Simulation summary

formula, space group, system, method, remark, enthalpy relative to the Pmmm phase [meV per atom]
Br1 I2 Pb1 Rb1, P4/mmm, under 1.5 GPa, DFT (PBEsol), doubtful, 22.57